First-principles data

| Crystal | Space group | Case | Functional | Remark | Result |
|---|---|---|---|---|---|
| cubic BaSnO3(110)/cubic InP(110) | - | - | r2SCAN+rVV10 | - | work of separation 1.31 J/m²; d_min (film–substrate) 2.18 Å; interface dipole potential -0.898 eV |
| Er2 Ir1 Ru1(102) surface | #123 | - | r2SCAN | - | WF 3.83 eV |
| hexagonal Mg(0001)/rhombohedral Bi(0001) | - | - | r2SCAN+rVV10 | - | work of separation 0.603 J/m²; d_min (film–substrate) 2.95 Å; work function difference (Mg minus Bi) -0.247 eV |
| hexagonal BeO(11-20) covered by tetragonal SnO2(100) | - | - | r2SCAN+rVV10 with HSE06 band edges | - | hole barrier from SnO2 into BeO -0.214 eV; electron barrier from BeO into SnO2 -6.96 eV |
| PtSSe on WSeS | - | - | r2SCAN+rVV10 | - | binding energy between the layers 16.1 meV/Å^2; interlayer separation 3.45 Å; interface dipole energy -0.0157 eV |
| cubic LiBr(100)/α-Li3N(11-20), fit 2 | - | - | r2SCAN+rVV10 | - | work of separation 0.827 J/m²; d_min (film–substrate) 1.93 Å; interface dipole potential -0.225 eV |
| P42/mnm MgF2(110) on C2/c Nb2O5(100) | - | - | r2SCAN+rVV10 | - | work of separation 0.797 J/m²; d_min (film–substrate) 2.09 Å; interface dipole potential 0.453 eV |
| Im-3m W(110) on R-3c Al2O3(01-12) | - | - | r2SCAN+rVV10 | this method failed a lab check: work of separation | work of separation 2.09 J/m² |
| P63/mmc PtSb(10-10) on Pm-3m KMgH3(100) | - | - | r2SCAN+rVV10 with HSE06 band edges | this method failed a lab check: a barrier's change between two metals on one substrate | electron barrier height 1.32 eV; hole barrier height 2.29 eV |
| orthorhombic SrSn(010)/α-CaF2(111) | - | - | r2SCAN+rVV10 | - | d_min (film–substrate) 2.47 Å; interface dipole potential 0.355 eV |
| In0.25Ga0.75Sb/AlAs0.75Sb0.25 on GaAs0.25Sb0.75(001) | - | - | HSE06 + SOC | - | electron barrier from In0.25Ga0.75Sb into AlAs0.75Sb0.25 -0.0347 eV; hole barrier from In0.25Ga0.75Sb into AlAs0.75Sb0.25 0.920 eV; computed band gap E_g of In0.25Ga0.75Sb 0.460 eV; computed band gap E_g of AlAs0.75Sb0.25 1.35 eV |
| rhombohedral BaSnF6(01-12)/cubic InP(110) | - | - | r2SCAN+rVV10 | - | work of separation 0.413 J/m²; d_min (film–substrate) 2.30 Å; interface dipole potential -0.0980 eV |
| cubic BeSe(110)/low-pressure Mg3BN3(10-10) | - | - | r2SCAN+rVV10 | - | work of separation 1.12 J/m²; d_min (film–substrate) 1.61 Å; interface dipole potential 0.762 eV |
| orthorhombic Sr2Nb2O7(010) covered by cubic RbF(100) | - | - | r2SCAN+rVV10 with HSE06 band edges | - | hole barrier from RbF into Sr2Nb2O7 -1.82 eV; electron barrier from Sr2Nb2O7 into RbF 1.87 eV |
| Hf3 N2 | #167 | - | r2SCAN+rVV10 | - | E_form -1.62 eV per atom |
| cubic SrCl2(110)/orthorhombic Sr2SnS4(100), fit 2 | - | - | r2SCAN+rVV10 | - | work of separation 0.602 J/m²; d_min (film–substrate) 2.90 Å; interface dipole potential -0.534 eV |
| NaSi2N3 | P31 | - | r2SCAN | - | ε_∞ (r2SCAN) 3.94 |
| tetragonal AgInSe2(110)/cubic CdS(110) | - | - | r2SCAN+rVV10 | - | work of separation 0.977 J/m²; d_min (film–substrate) 2.45 Å; interface dipole potential 0.173 eV |
| rhombohedral InF3(0001)/hexagonal MoTe2(0001) | - | - | r2SCAN+rVV10 | - | work of separation 0.0730 J/m²; d_min (film–substrate) 2.86 Å; interface dipole potential 1.39 eV |
| N1 Sn1 Ti3 | #221 | partner: MgO(001) | r2SCAN+rVV10 | - | work of adhesion to the MgO(001) surface from r2SCAN with the rVV10 van der Waals correction 2.49 J/m²; wetting ratio with the (001) surface of MgO calculated using r2SCAN with rVV10 nonlocal correlation 0.74 |
| cubic GaAs(100)/orthorhombic LaYO3(100) | - | - | r2SCAN+rVV10 | - | work of separation 1.06 J/m²; d_min (film–substrate) 1.87 Å; interface dipole potential 1.48 eV |
| V(110) on YTaO4(010) (M′-fergusonite structure) | - | - | r2SCAN+rVV10 with HSE06 band edges | - | electron barrier height 1.33 eV |
| cubic InSb(110)/orthorhombic Sb2S3(100) | - | - | r2SCAN+rVV10 | - | work of separation 0.216 J/m²; d_min (film–substrate) 2.87 Å; interface dipole potential 0.0947 eV |
| hexagonal AlN(10-10)/marcasite-type OsSb2(010) | - | - | r2SCAN+rVV10 | - | work of separation 1.18 J/m²; d_min (film–substrate) 2.10 Å; interface dipole potential -0.384 eV |
| ML MoTe2/HfTe2 | - | - | r2SCAN+rVV10 with HSE06 band edges | this method failed a lab check: a barrier's change between two contacts, against spectra | electron barrier height 1.07 eV; hole barrier height 0.304 eV |
| I-42d ZnCN2(110) on Fd-3m Si(111) | - | - | r2SCAN+rVV10 | - | d_min (film–substrate) 1.84 Å |
| P63mc PbI2(0001) [4H polytype] on P3121 BeF2(10-11) | - | - | r2SCAN+rVV10 with HSE06 band edges | - | hole barrier from PbI2 into BeF2 5.89 eV; electron barrier from BeF2 into PbI2 -2.98 eV |
| matlockite-type BaHCl(001)/cubic KCl(100), fit 2 | - | - | r2SCAN+rVV10 | - | work of separation 0.179 J/m²; d_min (film–substrate) 3.16 Å; interface dipole potential 0.707 eV |
| hexagonal Ti2AlC(0001)/monoclinic B4C(010) | - | - | r2SCAN+rVV10 | - | d_min (film–substrate) 2.01 Å |
| hexagonal Zr(0001)/monoclinic Ga2S3(010) | - | - | r2SCAN+rVV10 | - | d_min (film–substrate) 2.50 Å |
| tetragonal MnGa(001)/cubic perovskite KTaO3(110), fit 2 | - | - | r2SCAN+rVV10 | this method failed a lab check: work of separation | work of separation 1.49 J/m² |
| tetragonal AgLaOS(001)/cubic YN(100) | - | - | r2SCAN+rVV10 | - | work of separation 1.68 J/m²; d_min (film–substrate) 2.18 Å; interface dipole potential 1.05 eV |